DFT results

We ran HSE06-D3(BJ)//r2SCAN+rVV10 on the reaction Si-H* + Ir(acac)3 → Si-Ir(acac)2* + Hacac (ligand exchange on a hydrogen-ended surface) on H-covered Si(100)-(2×1) at 1 ML (one H per dimer atom) (lateral cell area of 1.18 nm²) (remark: not checked against measurements; a structure isn't fully relaxed) and found that its adsorption energy before reaction (negative if bound) is -0.85 eV, its E_rxn (separated products vs. separated reactants) is 0.40 eV, its reaction energy at the most stable site found, from separated reactants to separated products is -0.57 eV and its reaction energy from separated reactants to adsorbed products, before desorption is -0.45 eV.